DFT results

DFT-r2SCAN run on Fe3CoSi4 [R3], (10-11) surface, ending in CoSi over Si and, on the other side, ending in FeSi over Si finished: avg. surface energy γs = 2.13 J/m², mean direction-averaged surface stress (tensile positive) = 2.1 N/m
DFT-r2SCAN run on 4H-SiC, Ti atom occupying a Si lattice site next to interstitial H finished: metastable donor level (+/0) above Ev = 1.85 eV, metastable acceptor level (0/-) above Ev = 1.01 eV
r2SCAN with HSE06 band edges run on Ti2HfCaO7 [#2], O monovacancy, Wyckoff position 2i (0.07, 0.22, 0.79), at the chemical potential limit that most favours the defect (remark: further charges may be stable) finished: energy of formation for net charge +2 with the electron chemical potential at the VBM = -7.09 eV, energy of formation for net charge +1 with the electron chemical potential at the VBM = -3.37 eV, energy of formation for net charge 0 with the electron chemical potential at the VBM = 1.08 eV
DFT-r2SCAN run on NiMg2La [#63], (010) slab, La termination above 2 Mg finished: displacement of surface lanthanum atoms away from the middle of the slab = -0.03 angstrom